Calculated properties

Li2PdH2 (I4/mmm); DFT-r2SCAN; H s partial density of states at the Fermi level: 0.008 per eV per atom of any kind
RhMg2H6 (Fm-3m); DFT-r2SCAN; H s partial density of states at the Fermi level: 0.093 per eV per atom of any kind